An O atom (bonded to 1 In and 3 Zn; 2.91 Å from the defect) at interstitial H (charge -1; as H on metal; nearest metals Zn at 1.7 Å, Zn at 1.7 Å, Zn at 2.6 Å, Zn at 2.6 Å and Zn at 2.7 Å) in a-In-Zn-O (cation ratio In:Zn = 1:3) was studied in r²SCAN (remark: not checked against measurements; a learned potential made the glass; usually not the lowest form at this charge; without the cell's charged background, about 0.2 eV higher per unit of positive charge; with the core hole its sign may differ), where its initial-state ΔBE(O 1s) vs. the O mean in the defect-free film equals -0.28 eV and its O 1s binding energy shift in the initial-state approximation, relative to the same atom without the defect equals -0.35 eV.

The (As_Si–Vac_Si) defect complex in 4H-silicon carbide (4H polytype, charge -2, spin 1/2, on the quasi-cubic site of Si and the quasi-cubic site of Si, about C1 symmetry, nucleus: As with 4 C at 1.81 to 1.96 Å, part of the defect, 4.87 Å from the atom with the most spin) was studied in DD-PBE0 on HSE06 geometries, where its eQV_zz/h at the ⁷⁵As nucleus equals -85.1 MHz and its site spin magnetisation (Voronoi-cell integration) equals 0.002 electrons.

Within rev-vdW-DF2, MoO2(NH3)Br* dissociation to MoO2(NH2)Br* and H* on the Mo/N termination of β-Mo2N(001) (remark: this method puts whole depositions too far uphill) is found to have a reaction energy with each species adsorbed separately of -1.11 eV.

Within r2SCAN with semicore states, a Zn atom (bonded to 4 O at 1.89 to 2.03 Å) in low-density a-InGaZnO4 (ρ = 5.53 g/cm³) (quenched structure 8, no defects) (remark: such values missed their lab check; a learned potential made the glass; the sign means little, as η is near 1) is found to have a ⁶⁷Zn C_Q of -17.0 MHz.

Within transition-state theory on optB88-vdW//r2SCAN+rVV10, the reaction O-H* + Ru(EtCp)2 → O-Ru(EtCp)* + EtCpH (Ru(EtCp)2 = bis(ethylcyclopentadienyl)ruthenium) at a full inhibitor layer of octylphosphonic acid (bound by OctPO3H2 + OH* → PC8H18O3* + H2O; 0.7 per nm²) on methylated amorphous SiO2 (a model of SiOCH), with 2.8 Si-CH3 and 1.4 OH per nm² (1.45 nm² cell, gas at 10 Pa) (remark: not checked against measurements; one patch of a glass that a learned potential made; the slab may have a lower form; with estimated vibrations) is found to have a log10(r_net / s⁻¹) per site at 150 °C, competing reactions neglected of -18.6, a log10(r_net / s⁻¹) per site at 250 °C, competing reactions neglected of -14.2 and a log10(r_net / s⁻¹) per site at 350 °C, competing reactions neglected of -11.2.

the reaction N(CH3)2* → CH3NCH2* + H* on Hf/N-terminated HfN(100) was studied in rev-vdW-DF2 (remark: the program warned about an electronic state; the barrier may be too low, as DFT didn't follow the whole path), where its d(C–H) at the transition state for the bond being cleaved equals 2.09 Å, its magnitude of the imaginary vibrational wavenumber at the saddle point, slab kept rigid equals 103 cm⁻¹, its net Bader charge of the adsorbate at the transition state equals -0.70 e and its zero-point energy correction to the forward activation energy equals -0.11 eV.

Within B2GP-PLYP-D3(BJ)//ωB97X-D3(BJ), the gas-phase dissociation SiF(NMe2) → Si(NMe2) + F (remark: not checked against measurements) is found to have a BDE at 0 K of 6.27 eV.

an O vacancy holding two H in amorphous In-Ga-Zn oxide (In:Ga:Zn = 2:1:1) (mean over sites, Fermi level at the conduction band minimum, against ½O2 and ½H2) was studied in HSE06 (relaxed in HSE06) (remark: a learned potential made the glass; not checked against measurements), where its formation energy in charge state +2 equals 2.74 eV and its formation energy in charge state 0 equals 3.96 eV.

Within scalar-relativistic Hartree-Fock, a single gas-phase pair of neutral Si and Pb atoms (vs. E_cm, classical scattering on the repulsive part of V(r), lowest state found) (remark: not checked against measurements) is found to have a MTCS at 100 eV of 4.28 Å², a MTCS at 300 eV of 2.63 Å², a MTCS at 1000 eV of 1.40 Å² and a MTCS at 3000 eV of 0.699 Å².

the reaction C6H6* → CHCHCHCHCHCH* on Al-terminated γ-TiAl(110) was studied in rev-vdW-DF2, where its r‡(C–C), breaking bond equals 1.99 Å, its magnitude of the imaginary vibrational wavenumber at the saddle point, slab kept rigid equals 441 cm⁻¹, its net Bader charge of the adsorbate at the transition state equals -3.10 e and its zero-point energy correction to the forward activation energy equals -0.23 eV.

As on N's site in β-Si3N4 [P63/m] (charge -3, spin 1/2, on the N site with 3 Si at a mean 1.74 Å, about C1 symmetry, nucleus: Si with 3 N at 1.80 to 1.98 Å and 1 As at 2.28 Å, 2.28 Å from the atom with the most spin) was studied in HSE06 (remark: this charge is never the stable one; the isotropic part lacks core polarization), where its isotropic ²⁹Si hyperfine parameter A_iso equals -157 MHz and its anisotropic HF interaction constant b for ²⁹Si (defined by A∥ = a + 2b) equals -13.3 MHz.

A surface Ti atom (bonded to 8 Si, and to F of the adsorbate; 0.1 Å above the adsorbate-free surface's top heavy atom) beside reacted WF6 (split into F4W (on Si and Ti), F (on Si and Ti) and F (on Ti)) on bare C54-phase TiSi2(001) (adsorbate coverage of 0.64 per nm²) was studied in r2SCAN ΔSCF on r2SCAN+rVV10 geometries (remark: its lab check passed, but had no case like this; the thin slab distorts; the surface is metastable, as it has a lower form; other products may be lower), where its Ti 2p3/2 CLS relative to the substrate component equals 0.81 eV, its initial-state contribution to the Ti 2p3/2 core-level shift relative to the substrate peak equals 1.08 eV and its Ti 2p3/2 XPS shift due to final-state effects, measured from the substrate's own peak equals -0.27 eV.

Within PBE0-D3(BJ)//ωB97X-D3(BJ), the gas-phase dissociation SnMe(NMe2)3 → Sn(NMe2)3 + CH3 (remark: not checked against measurements) is found to have a BDE at 0 K of 2.52 eV.

gaseous Al2(C5H10N)2H4 in the saturated vapor over solid Al2(C5H10N)2H4 (C5H10N has SMILES C1CC[N-]CC1) (molecular crystal, space group P21/c, Z = 2 in the primitive cell) was studied in rev-vdW-DF2 (remark: this method missed its lab check on differences between like compounds; melting and decomposition are ignored; this method overstates metal-organics' vapor pressures, on average over tenfold; a very soft mode may overstate the entropy and pressure; this functional's sublimation energies depend on the pseudopotentials), where its molar fraction at a saturation vapour pressure of 1 Torr equals 1.

Within r2SCAN+rVV10, the reaction GaCl3(g) + NH2* → NH(GaCl2)* + HCl(g) (exchange with a surface group; the two bonds swap partners) at a surface Ga atom on H-precovered GaN(0001), reaction site excepted (three out of four top-layer atoms carry H, as does an Ga next to the site, 1.05 nm² simulation cell) (remark: the surface rearranged as it relaxed) is found to have a R(Ga-N) in the transition-state geometry, new bond of 1.87 Å, a R(Cl-H) in the transition-state geometry, new bond of 1.50 Å, a d(N–H) at the TS (bond cleaved) of 1.36 Å, a d(Ga–Cl) at the TS (bond cleaved) of 3.28 Å and a lower limit of the transition-state imaginary frequency of 328 cm⁻¹.

Within ωB97X-D3(BJ), gaseous WF5(SMe) (name: pentafluoro(methanethiolato)tungsten) is found to have a zero-point energy of 1.413 eV.

Within LAK, Ta3S2 [Aem2] (crystal structure from r2SCAN, cell edges c, a, b in order of increasing length) (remark: its Fermi surface is small, so slight doping could change this greatly) is found to have an average carrier speed at the Fermi level of 1.87 ×10⁵ m/s.

An Al atom (in C2H6Al; bonded to 2 C, and to 3 Mo of the surface) of the adsorbed product of the step AlMe3 → AlMe2* + Me* on pristine Mo(110) (adsorbate coverage of 0.89 per nm²) was studied in r2SCAN ΔSCF on r2SCAN+rVV10 geometries (remark: not checked against measurements; the product may have lower forms), where its core-level Al 2p3/2 binding-energy shift (relative to Al bonded to 3 C in gaseous AlMe3, after adding the adsorbate-free surface's work function) equals -2.51 eV, its initial-state part of the Al 2p3/2 shift (relative to Al bonded to 3 C in gaseous AlMe3, after adding the adsorbate-free surface's work function) equals 0.93 eV and its final-state (screening) part of the Al 2p3/2 shift (relative to Al bonded to 3 C in gaseous AlMe3, after adding the adsorbate-free surface's work function) equals -3.44 eV.

an MFM capacitor at 0 V (ferroelectric: tetragonal P4mm PbTiO3 (001), both electrodes: Pt (001)) (17 cation planes thick, ending in TiO2, fcc Pt strained to fit the film, abrupt single-domain model, with Hf in place of all the outermost cations at its top interface, polarized away from the top interface, planes counted from the interface that the polarization points away from) was studied in r2SCAN+rVV10 (remark: not checked against measurements), where its polar cation–anion off-centring along the film normal in cation layer 13 equals 0.34 Å, its polar cation–anion off-centring along the film normal in cation layer 14 equals 0.47 Å, its polar cation–anion off-centring along the film normal in cation layer 15 equals 0.35 Å, its polar cation–anion off-centring along the film normal in cation layer 16 equals 0.44 Å and its polar cation–anion off-centring along the film normal in cation layer 17 equals 0.43 Å.

the gas-phase reaction MoO2Br2 + cyclo[NHSiH2NHSiH2] → MoO2(cyclo[NSiH2NHSiH2])Br + HBr (second reactant: a molecular model of a silazane ring of two Si; surface modeled: silicon nitride) was studied in CCSD(T)//ωB97X-D3(BJ) (remark: not checked against measurements; a structure keeps a stray imaginary mode), where its molar reaction enthalpy Δ_rH at T = 298 K equals 16.0 kJ mol⁻¹.

a free-standing (001) film of 8 cation layers cut from polar orthorhombic (Pca21) HfO2 (polar axis c, with 1 × (F⁻ added on the positive face and O replaced by F on the negative face) per 26 Å² cell) was studied in HSE06 on r2SCAN+rVV10 geometries (remark: this method missed its lab check; the k-mesh can miss a band edge), where its ionisation potential from the bulk valence band maximum at the positively polarised face equals 7.63 eV and its IP (bulk VBM, P⁻ surface) equals 8.30 eV.

the gas-phase reaction MgCp(SH) → MgCp + SH was studied in a collision-limit estimate on CCSD(T)//PBE0-D3(BJ) (remark: not checked against measurements), where its maximum possible log10 k∞ at 200 °C, k∞ in s⁻¹ equals -22.9, its maximum possible log10 k∞ at 300 °C, k∞ in s⁻¹ equals -16.0 and its maximum possible log10 k∞ at 400 °C, k∞ in s⁻¹ equals -11.2.

Within LAK on r2SCAN geometries, an O atom (bonded to 1 In, 1 Ga and 1 Zn; 3.26 Å from the defect) at interstitial H (charge -1; as a hydroxyl; nearest metals In at 2.6 Å, Zn at 2.7 Å, In at 2.7 Å, In at 2.7 Å and In at 2.8 Å) in amorphous In-Ga-Zn oxide (In:Ga:Zn = 2:1:2) (remark: such values missed their lab check; a learned potential made the glass; it may ionize in a larger cell; metals trap two of the electrons, and in HSE06 such forms are almost never as stable as charge +1; includes a lasting rearrangement of the glass) is found to have a nuclear quadrupole coupling constant C_Q of ¹⁷O of -3.10 MHz.

Within TASK on r2SCAN geometries, the embedded four-layer slab with cubic stacking on (0001) in zinc sulfide (ZnS) [P6_3mc] (for the pair of interfaces, repeat distance 56 Å) (remark: not checked against measurements) is found to have a calculated band-gap shrinkage of 0.044 eV, a valence band maximum relative to that of the perfect crystal of 0.003 eV and an E_CBM − E_CBM(perfect crystal) of -0.041 eV.